Simulation summary

When SnCl2 + HCOOH → Sn(HCOO)Cl + HCl (gas-phase protonolysis) is calculated with transition-state theory with Eckart tunneling on CCSD(T)//ωB97X-D3(BJ) (remark: the same calculation in ωB97M-V missed its lab check on rates; its basis overbinds saddles with such heavy atoms, so the barrier is probably too low), the log10 k_HPL at 100 °C (k in cm³/molecule/s) is -14.7, the log10 k_HPL at 200 °C (k in cm³/molecule/s) is -14.6, the log10 k_HPL at 300 °C (k in cm³/molecule/s) is -14.5 and the log10 k_HPL at 400 °C (k in cm³/molecule/s) is -14.4. We ran RPBE on O migration by the interstitial mechanism in Au (Fm-3m) (path: the lowest for long-range travel) (remark: the same calculation in PBEsol missed its lab check) and found that its lowest principal value of the migration dipole tensor, P_saddle − ⟨P_ground⟩ with the ground state averaged over its orientations (positive when it dilates the lattice) is -0.9 eV, its middle eigenvalue of ΔP = P_saddle − ⟨P_ground state⟩, with ⟨ ⟩ the average over orientations (positive for lattice expansion) is -0.3 eV and its largest principal value of the saddle-point elastic dipole tensor relative to the orientationally averaged ground-state dipole tensor (positive for lattice expansion) is -0.3 eV. When the gas-phase dissociative ionization e⁻ + YCl3(NCMe) → YCl3⁺ + MeCN + 2 e⁻ (NCMe: acetonitrile) is calculated with PBE0-D3(BJ)//ωB97X-D3(BJ) (remark: not checked against measurements), the thermodynamic threshold energy at 0 K is 11.74 eV. We ran harmonic transition-state theory on RPBE//rev-vdW-DF2 on the elementary step CHC* + * → C2* + H* on TaSi2(10-12) with Si termination and found that its log10 of the forward rate constant in s⁻¹ at 200 °C is -4.0, its log10 of the forward rate constant in s⁻¹ at 300 °C is -1.0, its log10 of the forward rate constant in s⁻¹ at 400 °C is 1.2 and its log10(k_rev/s⁻¹) at 300 °C, per site at unit coverages is 5.3.